When O<sub>7</sub>Si<sub>2</sub>SrZr [No. 5] (+1% (001) biaxial strain) is calculated with rev-vdW-DF2, the calculated E<sub>g</sub>^dir is 4.669 eV.
We ran HSE06@PBE on cesium silver antimony chloride double perovskite [No. 225] and found that its calculated bandgap is 2.15 eV.
We ran vdW-DF2 on GaRh<sub>3</sub> [No. 221] and found that its density of states N(E) averaged over approximately E<sub>F</sub> ± 0.2 eV is 1.341 states/eV per atom and its Fermi velocity averaged over the Fermi surface is 2.472 10⁵ m/s.
We ran HSE06 on HfTiZn<sub>2</sub> [No. 99] (at the lattice parameters of HfTiAg<sub>2</sub>) (remark: doubtful: differences from other cells or methods may come from unequal k-meshes, smearings or other settings; without LO-TO splitting) and found that its highest Γ-point phonon frequency is 247 cm-1.
We ran HSE06 on AsBiCa<sub>2</sub>K<sub>2</sub> [No. 99] and found that its calculated E<sub>g</sub>^dir is 1.724 eV.
When Ge<sub>4</sub>IrNi [No. 123] is calculated with PBEsol, the C33 is 181.4 GPa, the C44 is 39.13 GPa, the polycrystalline Poisson's ratio ν (Hill average) is 0.390, the longitudinal wave velocity of the polycrystalline aggregate is 4.444 km/s, the polycrystalline transverse sound velocity is 1.884 km/s and the Θ<sub>D</sub> (elastic) is 251.1 K.
We ran PBEsol+U on CrMgO<sub>6</sub>Sr<sub>2</sub> [No. 87] and found that its calculated E<sub>g</sub>^dir is 0.536 eV.
When Hg4SSe2Te [R3m] is calculated with HSE06, the calculated bandgap is 0.00 eV.